{"compound": "ScInAl2N4", "space_group": "R-3m", "system": "-2.4% biaxial strain in the (0001) plane", "method": "DFT (PBEsol)", "calculated smallest direct gap [eV]": 2.092}
{"compound": "Ti₂CN₄", "space_group": "No. 164", "system": "same cell size and shape as Hf₂CN₄", "method": "HLE17", "calculated smallest direct gap [eV]": 1.254}